Computed values

r²SCAN+rVV10 predicts that ZrTaNi$_4$Te$_6$ (Pm) has a mean distance from the Ta site to its 10 nearest neighbours of 2.797 Å.